compound & symmetry & experimental value & functional & bulk modulus B$_{0}$ [GPa] \\
\hline
CoGa2Al & Cmcm & - & r²SCAN & 119 \\
B1 thorium monocarbide & - & bulk modulus 109 GPa & PBEsol & 140 \\
YGa$_{2}$ & #141 & - & r²SCAN & 84 \\
AuAlO$_{2}$ & #166 & - & r²SCAN & 195 \\
LiTa$_{3}$Si$_{6}$N$_{12}$ & #193 & - & r²SCAN & 119 \\
MoAs$_{2}$Te$_{2}$ & #156 & - & r2SCAN+rVV10 & 33 \\
Ru$_{4}$Si$_{3}$ & #62 & - & r²SCAN & 254 \\
LaBeB5 & P4mm & - & r²SCAN & 147 \\
YPd$_{3}$Be$_{2}$ & #191 & - & r²SCAN & 142 \\
Sr$_{4}$SnSe$_{2}$S$_{3}$ & #166 & - & r²SCAN & 51 \\
pyrochlore Cd$_{2}$Re$_{2}$O$_{7}$ & - & - & r2SCAN+rVV10 & 183 \\
Cs$_{3}$BS$_{3}$ & #167 & - & r²SCAN & 14 \\
LuNi$_{4}$ & #151 & - & r²SCAN & 164 \\
Zr15Ge6C10 & P-3m1 & - & r²SCAN & 167 \\
gallium monoxide (GaO) & #148 & - & r²SCAN & 110 \\
Ba$_{2}$PtO$_{3}$ & #71 & - & r2SCAN+rVV10 & 106 \\
TlBr$_{2}$Cl & #52 & - & r2SCAN+rVV10 & 18 \\
Ra$_{2}$Ni$_{9}$B$_{6}$ & #167 & - & r²SCAN & 156 \\
MgPdTeO$_{6}$ & #150 & - & r²SCAN & 175 \\
Ta$_{3}$V$_{2}$Si$_{3}$B & #193 & - & r²SCAN & 232 \\
ordered CdSe$_{0.5}$S$_{0.5}$ & #198 & - & r2SCAN+rVV10 & 56 \\
Pr$_{23}$Mg$_{4}$Pt$_{7}$ & #186 & - & r²SCAN & 51 \\
BaTa$_{16}$Re$_{6}$As$_{4}$ & #123 & - & r2SCAN+rVV10 & 159 \\
RhIr$_{6}$ & #148 & - & r²SCAN & 366 \\
NaHfTi$_{2}$N$_{4}$ & #160 & - & r²SCAN & 173 \\
MgNiCrO$_{4}$ & #91 & - & r2SCAN+U & 177 \\
Hf$_{3}$NbSi$_{4}$As$_{4}$ & #12 & - & r²SCAN & 139 \\
Cu$_{4}$Al$_{4}$PSe$_{6}$Br & #216 & - & PBEsol & 73 \\
LiZrPtIn & F-43m & - & r²SCAN & 131 \\
BaCu$_{3}$Al$_{2}$ & #65 & - & r²SCAN & 68 \\
MgBeHfS$_{4}$ & #62 & - & r²SCAN & 85 \\
SrAs2O6 & P-31m & - & r²SCAN & 125 \\